Calculated properties

Compound; Case; Theory; Remark; Molecular ΔE_ads (negative for binding) [eV]
methylated amorphous SiO2 with 2.8 × 10¹⁴ Si-CH3/cm² and 1.4 × 10¹⁴ OH/cm² (SiOCH model); "bis(ethylcyclopentadienyl)ruthenium adsorbed on a full inhibitor layer of (dimethylamino)trimethylsilane (bound by SiMe3(NMe2) + H* → SiC3H9* + C2H7N; 0.7 per nm²), 1.45 nm² of surface per supercell"; optB88-vdW//r2SCAN+rVV10; "not checked against measurements; one patch of a glass that a learned potential made; the slab may have a lower form"; -0.98
NH2/NH-terminated amorphous Si3N4 (4.3 NH2/nm², 4.3 NH/nm²); "MoCl5 adsorbed on a full inhibitor layer of 1,2,4-triazole (bound by triazole + NH2* → C2H2N3* + NH3; 3.4 per nm²), less one molecule per cell,, 1.16 nm² of surface per supercell"; r2SCAN+rVV10; "not checked against measurements; one patch of a glass that a learned potential made; the slab has a lower form"; -1.61
clean W(110); "MoOCl4 adsorbed on a full inhibitor layer of (dimethylamino)trimethylsilane (bound by SiMe3(NMe2) → SiC5H14N* + ½ H2; 2.0 per nm²), less one molecule per cell,, 1.48 nm² of surface per supercell"; optB88-vdW//r2SCAN+rVV10; not checked against measurements; -5.39